DFT results

GdGe15Te31I (P1)
functional: HSE06
calculated VBM–CBM gap: 0.86 eV

MnAl2O5 (Cc)
functional: HSE06
calculated VBM–CBM gap: 2.95 eV

B2 thallium(I) chloride
functional: HSE06
calculated VBM–CBM gap: 2.74 eV
expt.: band gap = 3.25 eV (CsCl structure, 4.2 K, indirect, X6+ to R6-)

Mn5GaSi (P4/nmm)
functional: r²SCAN
calculated VBM–CBM gap: 0.00 eV

BaAu2SiSe4 (I222)
functional: HSE06 with spin-orbit coupling
calculated VBM–CBM gap: 1.31 eV

Y7IrO12 (R-3)
functional: HSE06
calculated VBM–CBM gap: 4.04 eV

RbLi2Bi2SbTe3Se3 (Cm)
functional: HSE06
calculated VBM–CBM gap: 1.46 eV

Be4TeSe3 (Pmn21), start: r²SCAN
functional: GW (G₀W₀@r²SCAN)
calculated VBM–CBM gap: 4.38 eV

K2PdTe2 (Immm)
functional: DD-RSH-CAM with spin-orbit coupling
calculated VBM–CBM gap: 1.10 eV

BaLaMgNbO6 (R3)
functional: HSE06
calculated VBM–CBM gap: 5.11 eV

Na3Dy4Cu24AuO32 (Im-3)
functional: r²SCAN+U
remark: 4f levels left out
calculated VBM–CBM gap: 0.12 eV

K2NaSbO4 (P2/c)
functional: HSE06
calculated VBM–CBM gap: 3.97 eV